DFT results

ZrOHCl (Pmm2), -1.6% biaxial strain in the (001) plane by SCAN → theoretical E_g 0.0 eV
CrNbN2 (P-6m2, hexagonal), non-spin-polarized by DFT-PBEsol → theoretical E_g 0.0 eV
zincblende InN by SevenNet-l3i5 (machine-learned potential) → transverse elastic wave velocity in the polycrystal 2.645 km s⁻¹, θ_D from the mean sound velocity 349.4 K [experiment: InN (P63mc): Debye temperature = 660 K (calorimetric, fit over narrow temperature range, heat capacity Debye fit)]
Mg2TiGeO6 (R3, rhombohedral), under biaxial strain of +1% in the (0001) plane by MACE-MPA-0 (machine-learned potential) → cell volume per atom 11 Å³ per atom
MgB2ZrO6 (R-3), -1.5% biaxial strain in the (0001) plane by HSE06@PBE → theoretical lowest direct bandgap 6.614 eV
MnMoN2 (P-6m2), -1% biaxial strain in the (11-20) plane by DFT-PBEsol → magnetic moment 0.0 μB per atom
YSc3GaN5 (I4mm, tetragonal) by DFT-PBEsol → lowest Γ-point phonon frequency excluding acoustic modes (imaginary reported as negative) -143.9 cm^-1
A15 Mo3Ga (Pm-3n, cubic), under biaxial strain of +2.4% in the (110) plane by DFT (LDA) → density of states within about 0.2 eV of the Fermi energy 0.472 states/eV per atom
LaLuAl2O6 (I-42m, tetragonal), +3% biaxial strain parallel to (001), zero out-of-plane strain by DFT-PBEsol → E(ε) − E(0) 22.93 meV/atom, average in-plane stress (σ_xx + σ_yy)/2 (tensile > 0) 11.22 GPa
MgCuPCl (Pmm2, orthorhombic), under uniaxial strain of +1.5% in the [100] direction by DFT-PBE → unit-cell parameter a 3.549 Å, b 4.268 Å, unit-cell parameter c 6.090 Å, density ρ 2.777 g/cm³, average distance from each atom to its closest neighbor 2.329 Å, minimum first-shell distance around P 2.211 Å
MnZnS2 (Cm, monoclinic), under biaxial strain of -0.5% in the (001) plane by DFT-HSE06 → magnetic moment 0.0 μB per atom
V2AlC MAX phase, under biaxial strain of +2% in the (0001) plane by DFT-r2SCAN → cell volume per atom 12 Å³ per atom